Computed values

BeClCsF$_4$Mg [F$\bar{4}$3m]
functional: DFT-HSE06
V/N: 16.2 Å³/atom